Computed values

PBE0-D3(BJ)//ωB97X-D3(BJ) run on TiF2 + F⁻ channel of DEA to gaseous TiF3 (remark: not checked against measurements) finished: thermochemical threshold energy at 0 K = 2.99 eV
PBEsol ΔSCF on r2SCAN+rVV10 geometries run on Ru(0001) slab with an ordered (2×2) overlayer of O adatoms in threefold hcp positions (¼ monolayer), surface O atom (bonded to 3 Ru, and to Mo of the adsorbate; 0.4 Å above the adsorbate-free surface's top heavy atom) beside the adsorbed product of the step MoO2Cl2 → MoO2Cl* + Cl*, adsorption density 0.99 nm⁻² (remark: its lab check passed, but had no case like this; the product may have lower forms) finished: core-level O 1s binding energy (from the Fermi level, calibrated to one measured line) = 530.71 eV
rev-vdW-DF2 run on H atom transfer from adsorbed SiH2Cl2 to the Si-terminated (112) surface of tetragonal WSi2, leaving SiHCl2* (remark: this method missed its lab check) finished: activation barrier from the adsorbed reactant = 0.25 eV, energy of the transition state relative to the gas-phase reactant = -0.13 eV
transition-state theory on ωB97M-V//r2SCAN+rVV10 run on methylated amorphous SiO2 as a model for SiOCH, with 2.8 Si–CH3 nm⁻² and 1.4 OH nm⁻², reaction O-H* + Mo(C6H6)2 → O-Mo(C6H6)(C6H6·H)*, cell footprint 1.45 nm², gas pressure set to 10 Pa (remark: r2SCAN+rVV10 missed its lab check on sticking probabilities; a lower path may exist; a structure isn't fully relaxed; one patch of a glass that a learned potential made; the slab may have a lower form) finished: log10 of the forward rate per site in s⁻¹, ignoring the reverse reaction (250 °C) = -9.9